When a Ru atom (in a molecule with no bond to the surface; bonded to 10 C) of intact adsorbed (2,4-dimethylpentadienyl)(ethylcyclopentadienyl)ruthenium on NH2/NH-terminated β-Si3N4(0001) with 6.0 NH2 nm⁻² and 6.0 NH nm⁻² (adsorbate coverage of 0.67 per nm²) is calculated with PBEsol ΔSCF on r2SCAN+rVV10 geometries (remark: not checked against measurements; less sure for a transition metal in a compound), the core-level Ru 3d5/2 binding-energy shift (relative to Ru bonded to 10 C in gaseous Ru(EtCp)(dmpd)) is -0.63 eV.
We ran all-electron r2SCAN ΔSCF on r2SCAN+rVV10 geometries on a Ru atom (bonded to 4 O) of gaseous ruthenium tetroxide (RuO4) (molecule in vacuo) (remark: its lab check passed, but lacked some of these elements; less sure for a transition metal in a compound) and found that its core-level Ru 3d5/2 binding-energy shift (relative to Ru bonded to 10 C in gaseous RuCp2) is 9.29 eV.
We ran r2SCAN ΔSCF on r2SCAN+rVV10 geometries on a Ru atom (bonded to H and 5 C, and to O and 3 Ru of the surface) of intact adsorbed (benzene)(1,3-cyclohexadiene)ruthenium on Ru(0001)-(2×2) with 0.25 ML of O in hcp sites (adsorbate coverage of 0.99 per nm²) (remark: not checked against measurements; partly dissociated, with a bond stretched by over 18%; at best metastable, as a reacted form is lower; less sure for a transition metal in a compound) and found that its core-level Ru 3d5/2 binding-energy shift (relative to Ru bonded to 10 C in gaseous Ru(C6H6)(chd), after adding the adsorbate-free surface's work function) is -0.46 eV, its initial-state part of the Ru 3d5/2 shift (relative to Ru bonded to 10 C in gaseous Ru(C6H6)(chd), after adding the adsorbate-free surface's work function) is 2.01 eV and its final-state (screening) part of the Ru 3d5/2 shift (relative to Ru bonded to 10 C in gaseous Ru(C6H6)(chd), after adding the adsorbate-free surface's work function) is -2.47 eV.
We ran PBEsol ΔSCF on r2SCAN+rVV10 geometries on a surface Ru atom (bonded to 6 Al and 4 Ru, and to 2 C of the adsorbate; 0.2 Å above the adsorbate-free surface's top heavy atom; one of 2 alike) beside intact adsorbed phenol on clean (110) surface of RuAl (adsorbate coverage of 1.00 per nm²) (remark: its lab check passed, but had no case like this) and found that its binding energy offset of the ruthenium 3d5/2 photoemission peak from the substrate's own peak is 0.21 eV.